Computed values

crystal, system, functional, remark, result
H2S on NH2-functionalized α-cristobalite SiO2(101) (4.9 NH2 per nm²), "coverage 0.61 per nm², intact", RPA@PBEsol//r2SCAN+rVV10, "not checked against measurements; the surface is metastable, as it has a lower form", "adsorption energy, defined as E(adsorbate/surface) − E(surface) − E(free adsorbate) -0.32 eV"
"PH3 on amorphous Si3N4 bearing NH2 and NH at 4.3 and 4.3 per nm², respectively", "coverage 0.86 per nm², intact", rev-vdW-DF2//r2SCAN+rVV10, "not checked against measurements; one small patch, and a learned potential made the glass; the surface is metastable, as it has a lower form", "adsorption energy, defined as E(adsorbate/surface) − E(surface) − E(free adsorbate) -0.32 eV"
GeH4 adsorbed on an amorphous Al2O3 surface carrying 7.2 F per nm², "coverage 0.90 per nm², intact", HSE06-D3//r2SCAN+rVV10, "not checked against measurements; one small patch, and a learned potential made the glass; the surface is metastable, as it has a lower form", "adsorption energy, defined as E(adsorbate/surface) − E(surface) − E(free adsorbate) -0.54 eV"
"I(ads) on TiN(100), N/Ti-terminated", -, rev-vdW-DF2, this method missed its lab check, energy of adsorption (negative = exothermic) -2.98 eV; formation energy relative to HI(g) and H2(g) -1.85 eV
PtO2* on Pt(111), -, RPBE//rev-vdW-DF2, the same calculation in rev-vdW-DF2 missed its lab check, energy of adsorption (negative = exothermic) -1.76 eV; formation energy E_f with respect to solid platinum and gaseous H2O and H2 3.69 eV
"In(NMe2)3 adsorbed on fluorinated bixbyite In2O3(111), with 10.1 F per nm²", "coverage 0.56 per nm², intact", RPBE-D3//r2SCAN+rVV10, "not checked against measurements; the gap nearly closes, so it's sensitive to the cell and method; one of several forms of this termination; counts from the monomer, though the vapour can be largely dimers; a bond of the surface opens", "adsorption energy, defined as E(adsorbate/surface) − E(surface) − E(free adsorbate) -2.81 eV"
"dicobalt hexacarbonyl tert-butylacetylene adsorbed on Mo(110), with half a layer of O in threefold hollows (2×1)", "coverage 0.55 per nm², intact", rev-vdW-DF2, "not checked against measurements; at best metastable, as a reacted form is lower in r2SCAN+rVV10", "adsorption energy, defined as E(adsorbate/surface) − E(surface) − E(free adsorbate) -1.32 eV"
Si2Cl6 adsorbed on Ni/Si-terminated NiSi(111), -, rev-vdW-DF2, this method missed its lab check, energy of adsorption (negative = exothermic) -0.54 eV; formation energy w.r.t. HCl(g) + SiH4(g) + H2(g) -5.29 eV
CH2CCH2 adsorbed on the nitrogen-terminated (10-11) face of epsilon-phase TaN, -, RPBE//rev-vdW-DF2, the same calculation in rev-vdW-DF2 missed its lab check, energy of adsorption (negative = exothermic) -2.33 eV; formation energy relative to CH4(g) and H2(g) 2.52 eV
PCl3/Si(100)-(2×1)-H (one H bonded to each dimer atom), "coverage 0.85 per nm², intact", RPBE-D3//r2SCAN+rVV10, "not checked against measurements; at best metastable, as a reacted form is lower in r2SCAN+rVV10", "adsorption energy, defined as E(adsorbate/surface) − E(surface) − E(free adsorbate) -0.30 eV"
CH3NH2 adsorbed on Hf/N-terminated HfN(100), -, rev-vdW-DF2, this method missed its lab check; the program warned about an electronic state, energy of adsorption (negative = exothermic) -1.21 eV; formation energy w.r.t. CH4(g) + NH3(g) + H2(g) -0.17 eV
SiH3(NEt2) adsorbed on bare monoclinic HfO2(-111), "coverage 0.76 per nm², intact", rev-vdW-DF2//r2SCAN+rVV10, not checked against measurements, "adsorption energy, defined as E(adsorbate/surface) − E(surface) − E(free adsorbate) -1.45 eV"